Computed values

Si dangling bond (backed by two N and one O) with added F near the interface of Si2N2O on Si(001), distance from interface 2 into the amorphous Si2N2O: 3.4 Å
functional: DFT-r2SCAN
remark: one site in one model; the site was built around H, so may be tight; a lower structure may be missing; not checked against measurements
binding energy (positive if bound) relative to interstitial F 3.3 Å into the amorphous Si2N2O (Fermi level at the VBM of Si): 1.75 eV
binding energy (positive if bound) relative to interstitial F 3.3 Å into the amorphous Si2N2O (Fermi level at mid-gap of Si): 1.75 eV
binding energy (positive if bound) relative to interstitial F 3.3 Å into the amorphous Si2N2O (Fermi level at the CBM of Si): 1.75 eV